crystal  symmetry  method  remark  largest atomic moment [μB]  magnetisation [T]
Ba₂PaO₄  No. 55  r2SCAN  the magnetic order is undecided  0.23  0.09